DFT results

orthorhombic bismuth indium telluride (BiIn<sub>2</sub>Te<sub>3</sub>) (space group Immm) by r2SCAN+rVV10 → λ at the reflectance dip 520 nm, reflectivity at the dip 59 %
tetragonal La-Mg-Ir-Sn compound La<sub>2</sub>MgIr<sub>3</sub>Sn<sub>4</sub> (space group P-4m2) by DFT (r2SCAN) → ρ<sub>calc</sub> 9.88 g/cm^3
tetragonal Nb-W compound Nb<sub>5</sub>W<sub>2</sub> (space group I4/mmm) by DFT (r2SCAN) → V<sub>zz</sub>(W) -5.56 ×10²¹ V/m², asymmetry parameter η of the W EFG tensor 0.00
hexagonal ordered Sc<sub>2</sub>CTe<sub>0.5</sub>S<sub>0.5</sub> (space group P-6m2) by DFT (r2SCAN) → λ at the reflectance dip 400 nm, reflectivity at the dip 30 %